compound & case & theory & remark & out-of-plane IR intensity per cell [km/mol] \\
\hline
α-cristobalite SiO2(101) with 4.9 single silanols per nm² & band of the bend of OH bonded to Si (mixed with the skeletal bend at CH bonded to two C and Hf; the lower in wavenumber of 2 such; one mode per cell) at the reacting site after the step O-H* + Hf(MeCp)2Me(OMe) → O-Hf(MeCp)2(OMe)* + CH4, 1.6 nm² cell & r2SCAN+rVV10 & not checked against measurements; the product may have lower forms & 24 \\